First-principles data

We ran HSE06 on a vacancy–aluminum defect pair (V_{O}–Al_{Zr}) in HfO4Zr [Pc] (polar orthorhombic phase, Hf and Zr in alternate (001) planes, charge 0, spin 1/2, on the O site with 2 Hf and 2 Zr at a mean 2.19 Å, about C1 symmetry, nucleus: Hf with 6 O at 2.03 to 2.23 Å, 3.52 Å from the atom with the most spin) and found that its Voronoi atomic spin population ρ is 0.186 electrons, its net s-electron spin within the atom's projector augmented-wave sphere is 0.003 electrons, its p contribution to the site's PAW-sphere spin magnetisation is 0.006 electrons and its d-orbital spin population in the atom's PAW sphere is 0.075 electrons.

We ran r2SCAN on HSE06 geometries on a boron–boron defect pair (B_{Si}–B_{Si}) in 3C-CSi (3C polytype, charge -1, spin 1/2, about Cs symmetry, nucleus: C with 1 B at 1.79 Å and 3 Si at 1.88 Å, 2.72 Å from the atom with the most spin) and found that its Voronoi atomic spin population ρ is 0.069 electrons.

When Si on Al's site next to interstitial N in wurtzite AlN [P63mc] (charge +1, spin 1/2, about Cs symmetry, nucleus: Al with 4 N at 1.87 to 1.89 Å, 4.21 Å from the atom with the most spin, mean of 2 alike) is calculated with HSE06, the Voronoi atomic spin population ρ is 0.002 electrons and the p contribution to the site's PAW-sphere spin magnetisation is 0.001 electrons.

When a sodium–aluminum defect pair (Na_{i}–Al_{Si}) in alpha-quartz O2Si (charge -1, spin 1/2, about C1 symmetry, nucleus: Si with 4 O at 1.65 to 1.78 Å, with the most spin) is calculated with DD-PBE0 on HSE06 geometries (remark: this charge is never the stable one), the Voronoi atomic spin population ρ is 0.571 electrons.

We ran DD-PBE0 on HSE06 geometries on an yttrium–tungsten defect pair (Y_{Hf}–W_{Hf}) in m-HfO2 (charge 0, spin 1/2, about C1 symmetry, nucleus: W with 7 O at 1.92 to 2.22 Å, part of the defect and with the most spin) and found that its Voronoi atomic spin population ρ is 0.750 electrons.

When Zn on Si's site in zinc-blende SiGe [F-43m] (an ordered alloy, charge 0, spin 1, about C3v symmetry, nucleus: Ge with 3 Si at 2.37 to 2.40 Å and 1 Zn at 2.46 Å, with the most spin, mean of 3 alike) is calculated with r2SCAN on HSE06 geometries (remark: probably depends on the cell's size), the Voronoi atomic spin population ρ is 0.132 electrons.

We ran PBEsol on HSE06 geometries on a sulfur–arsenic defect pair (S_{Si}–As_{Si}) in diamond cubic Si (charge 0, spin 1/2, about Cs symmetry, nucleus: Si with 4 Si at 2.35 to 2.37 Å, 3.75 Å from the atom with the most spin, mean of 2 alike) (remark: the cell is far too small for this state) and found that its Voronoi atomic spin population ρ is 0.013 electrons.

We ran r2SCAN on HSE06 geometries on a vacancy–tellurium defect pair (V_{Ga}–Te_{As}) in zincblende AsGa (charge 0, spin 1, about C3v symmetry, nucleus: Ga with 4 As at 2.45 to 2.46 Å, 4.85 Å from the atom with the most spin, mean of 3 alike) (remark: the ground state is unsure; probably depends on the cell's size) and found that its Voronoi atomic spin population ρ is -0.001 electrons.

When iron at the hafnium position in hafnon (HfO4Si) (charge +1, spin 7/2, about C1 symmetry, nucleus: Hf with 8 O at 2.06 to 2.30 Å, 3.84 Å from the atom with the most spin) is calculated with r2SCAN on HSE06 geometries, the Voronoi atomic spin population ρ is -0.010 electrons.

We ran DD-PBE0 on HSE06 geometries on a vacancy–silicon defect pair (V_{B}–Si_{B}) in cubic BN (charge 0, spin 1, about Cs symmetry, nucleus: Si with 4 N at 1.62 to 1.72 Å, part of the defect, 4.0 Å from the atom with the most spin) and found that its Voronoi atomic spin population ρ is 0.003 electrons.

When a fluorine–fluorine defect pair (F_{i}–F_{O}) in monoclinic O2Zr [P2_1/c] (charge -1, spin 1/2, on the O site with 3 Zr at a mean 2.09 Å, about C1 symmetry, nucleus: Zr with 6 O at 2.13 to 2.30 Å and 2 F at 2.31 to 2.52 Å, with the most spin) is calculated with r2SCAN on HSE06 geometries, the Voronoi atomic spin population ρ is 0.444 electrons.

When Ge on Al's site next to Si on Al's site in α-Al2O3 [R-3c] (charge +1, spin 1/2, about C1 symmetry, nucleus: Si with 6 O at 1.73 to 1.88 Å, part of the defect, 3.69 Å from the atom with the most spin) is calculated with DD-PBE0 on HSE06 geometries (remark: this charge is never the stable one), the Voronoi atomic spin population ρ is 0.004 electrons.

When Al on La's site next to Y on La's site in hexagonal La2O3 [P-3m1] (charge -1, spin 1/2, about Cs symmetry, nucleus: La with 7 O at 2.34 to 2.74 Å, 6.64 Å from the atom with the most spin, mean of 2 alike) is calculated with r2SCAN on HSE06 geometries, the Voronoi atomic spin population ρ is 0.005 electrons.

We ran DD-PBE0 on HSE06 geometries on Al on Sn's site next to Ga on Sn's site in rutile SnO2 [P42/mnm] (charge -1, spin 1/2, about Cs symmetry, nucleus: Sn with 6 O at 2.04 to 2.19 Å, 2.19 Å from the atom with the most spin) and found that its Voronoi atomic spin population ρ is -0.006 electrons.

When germanium at the phosphorus position in cubic GaP (charge 0, spin 1/2, about C1 symmetry, nucleus: Ga with 3 P at 2.34 to 2.36 Å and 1 Ge at 2.52 Å, 2.52 Å from the atom with the most spin) is calculated with r2SCAN on HSE06 geometries (remark: sensitive to the k-mesh), the Voronoi atomic spin population ρ is 0.109 electrons.

When Mg on Ga's site next to Mn on Ga's site in wurtzite GaN [P63mc] (charge -1, spin 2, about Cs symmetry, nucleus: Mn with 4 N at 1.89 to 2.02 Å, part of the defect and with the most spin) is calculated with PBEsol on HSE06 geometries, the Voronoi atomic spin population ρ is 3.538 electrons.